The Ni_Cu-N_i pair in Cu (Fm3̄m, cubic) (3.14 Å pair in a 108-site cell, 3 host atoms common to both first shells, N–Cu coordination number 6) was studied in PBEsol on rescaled r2SCAN geometries (remark: not checked against measurements), where its binding energy E_b (positive values indicate an attractive interaction) equals -0.064 eV.

The Cu-H pair (Cu on Ru's site and interstitial H) in Ru (P63/mmc) (96-site supercell) was studied in PBEsol on rescaled r2SCAN geometries (remark: not checked against measurements), where its maximum binding energy among the configurations examined (attraction positive) equals 0.058 eV.